Calculated properties

Y2SiGeO7 (P4_3) / LDA (remark: doubtful: it includes the strain energy of another functional's geometry) / formation energy referenced to the P43212 phases of Y2Ge2O7 and Y2Si2O7: 1.977 meV per atom